{"formula": "monoclinic Ba4Ga2Al3", "sg": "C2/m", "xc": "r²SCAN", "C44 [GPa]": 14.2, "C55 [GPa]": 17.1, "C66 [GPa]": 20.7, "C15 [GPa]": -1.6, "C25 [GPa]": -1.9, "C35 [GPa]": 4.6}
{"formula": "monoclinic CuAuF5", "sg": "C2/c", "xc": "r²SCAN+rVV10", "remark": "elastically unstable", "C11 [GPa]": 39.2, "C12 [GPa]": 18.2, "C13 [GPa]": 35.7, "C22 [GPa]": 44.3, "C23 [GPa]": 40.4, "C33 [GPa]": 104}
{"formula": "monoclinic Y6As3PSe2", "sg": "C2/m", "xc": "r²SCAN", "C11 [GPa]": 188, "C12 [GPa]": 29.0, "C13 [GPa]": 32.9, "C22 [GPa]": 157, "C23 [GPa]": 67.3, "C33 [GPa]": 150}
{"formula": "Ta7Mo5", "sg": "Cmmm", "xc": "r²SCAN", "C11 [GPa]": 353, "C12 [GPa]": 169, "C13 [GPa]": 166, "C22 [GPa]": 346, "C23 [GPa]": 168, "C33 [GPa]": 367}
{"formula": "orthorhombic Cr3GeC", "sg": "Cmcm", "xc": "r²SCAN", "C44 [GPa]": 101, "C55 [GPa]": 104, "C66 [GPa]": 110}
{"formula": "K2MoO3S", "sg": "C2/m", "xc": "r²SCAN", "C11 [GPa]": 47.9, "C12 [GPa]": 16.4, "C13 [GPa]": 18.8, "C22 [GPa]": 51.0, "C23 [GPa]": 11.8, "C33 [GPa]": 47.2}
{"formula": "monoclinic gallium metaphosphate", "sg": "P2_1/c", "xc": "r²SCAN", "C46 [GPa]": -0.9}
{"formula": "orthorhombic Mn3Fe", "sg": "Immm", "xc": "r²SCAN", "C44 [GPa]": 90.3, "C55 [GPa]": 115, "C66 [GPa]": 121}